We ran transition-state theory on optB88-vdW//r²SCAN+rVV10 (no better than guessing on published processes) on the initial uptake of Mo(CO)6 after the inhibitor pyrrole (100 Pa; a full layer wherever it stays) on bare W(110) vs. amorphous Si3N4, NH2 and NH densities 4.3 and 4.3 nm⁻² (precursor at 10 Pa) (remark: r2SCAN+rVV10 missed its lab check on sticking probabilities; first steps on ideal surfaces, not a film's selectivity; one patch of a glass that a learned potential made; the slab has a lower form; this approach missed its lab check on selectivity; uptake on Si3N4 is rough; uptake on W(110) is rough) and found that its log10 of the uptake rate on W(110) over that on Si3N4 (150 °C) is -7.3, its log10 of the uptake rate on W(110) over that on Si3N4 (250 °C) is -6.4 and its log10 of the uptake rate on W(110) over that on Si3N4 (350 °C) is -6.0.